Calculated properties

Formula  Case  Method  Remark  Result
otherwise clean 2×1-reconstructed Si(001) surface  reaction I* + H* → HI(g) (recombinative desorption) at neighbouring atoms of two dimers in one row (Si-I and Ge-H), slab area 2.36 nm² per cell  rev-vdW-DF2//r²SCAN+rVV10  not checked against measurements; a state with two lone dangling bonds may have a lower, spin-polarized form  reaction energy (to the separated products) 1.99 eV
Ni at the symmetric tilt GB in hcp Ru with boundary plane (11$\bar{2}$3) and tilt axis [1$\bar{1}$00]  on Ru sites, solute coverage 3.63 atoms/nm²  r²SCAN  the solute changed the boundary's structure  shortest Ni-Ru distance 2.46 Å; Bader charge of the Ni solute 0.01 e; expansion normal to the boundary, relative to the clean one -0.09 Å
gaseous Pt(PF3)2  name: bis(trifluorophosphine)platinum  G0W0@ωB97X-D3(BJ)//ωB97X-D3(BJ)  not checked against measurements  binding energy of occupied level 1 (counted from the highest, with levels of like energy grouped) 9.2 eV; binding energy of occupied level 2 (counted from the highest, with levels of like energy grouped) 9.3 eV; binding energy of occupied level 3 (counted from the highest, with levels of like energy grouped) 9.9 eV; binding energy of occupied level 4 (counted from the highest, with levels of like energy grouped) 10.5 eV; binding energy of occupied level 5 (counted from the highest, with levels of like energy grouped) 13.1 eV; binding energy of occupied level 6 (counted from the highest, with levels of like energy grouped) 15.3 eV
SnF4(001)  top Sn atom (originally bonded to 6 F) carrying 1 CF3COO (the surface has 1 F fewer), 1.65 nm² cell  r²SCAN+rVV10  -  Bader charge of the Sn atom 2.81 e; total Bader charge of the ligands -0.60 e; outward displacement of the Sn atom -0.02 Å; length of the Sn atom's shortest bond to the surface 2.03 Å; number of the Sn atom's remaining bonds to the surface 4